Simulation summary

DFT-PBEsol run on Co-Ag-Al compound CoAgAl2 [P4/mmm], -3% (001) biaxial strain finished: volume = 13.4 Å^3/atom
DFT-PBEsol run on hafnium tin oxide HfSnO4 [Cmmm], +1.2% [001] uniaxial strain finished: lowest zone-centre optic mode frequency (negative when imaginary) = 117.5 1/cm